DFT results

According to r2SCAN with HSE06 band edges, Ta(Si) in α-Si3N4 (Wyckoff position 6c, 4-fold coordinated by N, mean distance 1.74 Å, elemental reservoirs) (remark: not checked against measurements) has a formation energy with Fermi level in mid gap of 2.27 eV and a most stable charge with Fermi level in mid gap of 1 e. According to r2SCAN with HSE06 band edges, Si(i) in tetragonal perovskite BaTiO3 (atoms exchanged with reservoirs of the pure elements) (remark: the perfect host is probably unstable at 0 K; a lower state may be missing; not checked against measurements) has a formation energy with Fermi level in mid gap of -1.48 eV and a most stable charge with Fermi level in mid gap of 4 e.